We ran HSE06 on the (10-10) surface of Y3Pd2Sn3 (P-62m) (19.6 Å film) and found that its calculated Eg is 0.0 eV.
When Ge replacing In (site 5 of 5) in In5SnSb3Te (#1) (substitution level 1/15) is calculated with OFR2 (remark: doubtful: it includes the strain energy of another functional's geometry), the substitution energy E_sub is 1.3 eV.
We ran LDA on Te replacing Se in Pd3Se4 (#141) (substitution level 1/16) and found that its electronic density of states near the Fermi level (within about 0.4 eV) is 0.534 states/eV per atom.
When a neutral Ti-site vacancy (15-fold site) in Ti10CuSb5 (#5) (32-atom supercell) is calculated with LDA, the electronic density of states near the Fermi level (within about 0.4 eV) is 1.054 states/eV per atom.
We ran PBEsol on TiVO4 (#29) (remark: doubtful) and found that its calculated maximum gap around the Fermi energy is 1.393 eV.
We ran PET-OMat-S (machine-learned potential) on Sc2CoAl4Ge2 (#139) and found that its V/N is 17 Å^3/atom.
When V8W (#139) is calculated with PBEsol, the V/N is 13 Å^3/atom.
We ran PBEsol on W substituting for Nb in NbGe2 (P6422) (1 in 9) and found that its substitution energy E_sub is 1.4 eV.
In experiments on bulk BeO (adamantine), the band gap is 10.5 eV (300 K). When the (110) face of BeO (#216) (13.4 Å thick film) is calculated with LDA, the calculated Eg is 5.9 eV.
We ran SG4 on NiAu4Cu3Sn4 (#47) and found that its electronic density of states near the Fermi level (within about 0.4 eV) is 0.387 states/eV per atom.
In the lab, ZrCl4 (P2/c) shows a formation enthalpy of -2.032 eV/atom (single crystal, 298 K). We ran rev-vdW-DF2 on ZrCl4 (#13) and found that its formation energy from the elements is -2.0 eV per atom.
When the (110) face of La3Cu (#123) (5.1 Å thick film) is calculated with r²SCAN+SOC, the electronic density of states near the Fermi level (within about 0.2 eV) is 1.245 states/eV per atom.